Simulation summary

Crystal; Case; Method; Remark; Result
zircon (ZrSiO4); vacancy–hydrogen defect pair (V_O–H_i), charge -2, spin 1/2, about C1 symmetry, nucleus: O with 1 Si at 1.72 Å and 2 Zr at 2.11 to 2.23 Å, 3.81 Å from the atom with the most spin; HSE06; -; "¹⁷O isotropic hyperfine coupling constant -16.3 MHz; axial component of the ¹⁷O hyperfine tensor, (A∥ − A_iso)/2 -1.78 MHz; spin-up minus spin-down electron count in the atom's Voronoi cell 0.013 electrons; spin-up minus spin-down s occupation in the atom's PAW sphere 0.002 electrons; PAW-sphere p spin population of the atom 0.007 electrons"
3C-SiC; carbon–carbon defect pair (C_Si–C_Si), 3C polytype, charge +1, spin 1/2, about Cs symmetry, nucleus: Si with 4 C at 1.87 to 1.90 Å, 1.9 Å from the atom with the most spin, mean of 2 alike; PBEsol on HSE06 geometries; the isotropic part lacks core polarization; "isotropic ²⁹Si hyperfine parameter A_iso 23.2 MHz; ²⁹Si anisotropic hyperfine parameter b (with A∥ = a + 2b) 0.38 MHz"